[RPBE//r2SCAN+rVV10] (0001) face of ruthenium with atomic oxygen adsorbed in one of every four hcp hollows (2×2 periodicity), reaction Ru(EtCp)2 → C14H17Ru* + H* (by C-H scission, on the surface's metal atoms; Ru(EtCp)2 = bis(ethylcyclopentadienyl)ruthenium), lateral cell area: 1.01 nm² (remark: r2SCAN+rVV10 missed its lab check on barriers): ETS relative to the separated reactants = 1.12 eV
[optB88-vdW//r2SCAN+rVV10] methylated amorphous SiO2 (a model of SiOCH), with 2.8 Si-CH3 and 1.4 OH per nm², reaction O-H* + AlEt3 → O-AlEt2* + C2H6 (AlEt3 = triethylaluminium) at a full inhibitor layer of (dimethylamino)trimethylsilane (bound by SiMe3(NMe2) + H* → SiC3H9* + C2H7N; 0.7 per nm²), 1.45 nm² cell (remark: not checked against measurements; one patch of a glass that a learned potential made; the slab may have a lower form): ETS relative to the separated reactants = 0.39 eV, transition-state energy relative to the adsorbed state = 1.32 eV, transition-state destabilization by the inhibitor (positive if raised), inhibited minus uninhibited surface at their respective best sites = 1.31 eV, energy of the adsorbed products relative to the separated reactants = -1.91 eV, reaction energy including product desorption, relative to the separated reactants = -1.45 eV